According to DFT-HSE06, ZnGeTe2 in R3m has a magnetic moment per atom of 0.0 Bohr magnetons per atom. At the r²SCAN+rVV10 level, Hf2Ge3 in Pmmn shows a shear modulus of 74 GPa and an E of 186 GPa. At the r²SCAN+rVV10 level, LiIn3AlAs3Se2 in Imm2 shows a calculated minimum vertical gap between the valence and conduction bands of 1.02 eV. At the DFT-r2SCAN level, the (100) surface of LaNiSb in F-43m (no spin) shows a surface energy per unit area of 0.8 J/m^2. At the DFT-r2SCAN level, Sn2As2S5 in P-3m1 shows a density of 4.48 g/cc, an E_compound − E_competing phases of 209 meV/atom and an energy of cohesion of 3.16 eV/atom. At the DFT-r2SCAN level, Sn2Se3 in P-3m1 shows a ΔR between polarizations at 633 nm of 2 points. According to DFT-r2SCAN, wurtzite-derived ZnTiN2 has a volume per atom of 12 A^3/atom. According to DFT-r2SCAN, DyTaN2S in P3m1 (remark: 4f levels left out) has a calculated Kane parameter Ep for the transition across the lowest direct bandgap of 0.07 eV. According to r²SCAN+rVV10, KBa3Bi4O12 in P-42m has a magnetic moment per atom of 0.0 Bohr magnetons per atom. According to DFT-r2SCAN, Ca2Te2O7 in Fd-3m has a volume per atom of 14 A^3/atom. At the r²SCAN+rVV10 level, NaCaSnBrCl4 in Cm (temperature: 300, phases: crystal) shows a V_cryst (AIMD, 300 K) of 30.44 A^3/atom. At the DFT-HSE06 level, LaSbS4 in Pc shows a heat of formation of -1.1 eV/atom. According to DFT-r2SCAN, Ni2Ga2Al in P-3m1 has a shear modulus of 83 GPa and an E of 209 GPa. According to DFT-r2SCAN, fergusonite SmNbO4 has a shear modulus of 57 GPa and an E of 151 GPa. According to r²SCAN+U, KTiO2 in I-42d has a volume per atom of 16 A^3/atom. At the r²SCAN+rVV10 level, ordered Mg0.125Cd0.875Te in F-43m shows a shear modulus of 13 GPa and an E of 37 GPa. At the G0W0@r²SCAN level, delafossite AgScO2 in R-3m (start: r²SCAN) shows a G0W0-corrected r2SCAN minimum direct band gap of 4.35 eV and an energy difference between the lowest direct and fundamental quasiparticle gaps (G₀W₀, r²SCAN starting point) of 0.64 eV. At the DFT-r2SCAN level, LiBiSe2 in Fd-3m shows an ε∞ of 10.45, a lowest optical phonon frequency ω_opt(Γ) of 38 cm-1, a highest phonon frequency at Γ with the non-analytical term correction of 255 cm-1 and an average polar-mode frequency ⟨ω⟩ of 58 cm-1. According to DFT-r2SCAN, Sr3AgHBrF3 in Imm2 has a heat of formation of -2.6 eV/atom. According to DFT-r2SCAN, NbS in P-6m2 has a density of 6.64 g/cc, an E_compound − E_competing phases of 83 meV/atom and an electronic DOS g(EF) of 0.63 per eV per atom. According to r²SCAN+rVV10, LiAgCl2 in R-3m has a volume per atom of 19 A^3/atom. According to DFT-r2SCAN, La4YCu in Cmcm has a heat of formation of -0.1 eV/atom. At the HSE06 with spin-orbit coupling level, Be2ThB2O7 in Pmn2_1 shows a ΔEg (smallest vertical gap minus band gap, HSE06 with SOC) of 0.00 eV and a HSE06 band gap reduction due to spin-orbit coupling of 0.03 eV. At the DFT-r2SCAN level, Hf5N4 in I4/m shows a volume per atom of 13 A^3/atom. At the r²SCAN+rVV10 level, Sc2TcAl(3 1 1) surface in Fm-3m shows a work function φ of 3.6 eV. At the DFT-HSE06 level, Tl6PbBr8 in R-3 shows a calculated electronic band gap of 3.6 eV. At the derived from AMSET without the carriers' screening of phonons (r²SCAN's bands fitted to HSE06's, with spin-orbit coupling), and from the phonons' Boltzmann equation (r²SCAN) level, sulvanite-type Cu3VTe4 (temperature: 300) shows a figure of merit zT at 600 K and optimal electron doping, with κl scaled from its 300 K value of 0.69. At the the Bethe-Salpeter equation for an X-ray absorption spectrum (on r²SCAN's bands) level, Ga2OCl4 in P-1 (element: O) shows an O K-edge XANES first-peak cross section (BSE) of 3.16 Mb. At the r²SCAN+U level, Ba3Cu2O5 in Cmcm shows a heat of formation of -2.1 eV/atom. At the r²SCAN+rVV10 level, Li3ScTiV3Co5Ge5 in Cm shows a shear modulus of 100 GPa and an E of 249 GPa. According to DFT-r2SCAN, MgBe7O8(11-20) surface in P3m1 has a VBM depth below vacuum of 5.5 eV. At the DFT-r2SCAN level, Ni3In2Ga in P6/mmm shows a heat of formation of -0.2 eV/atom.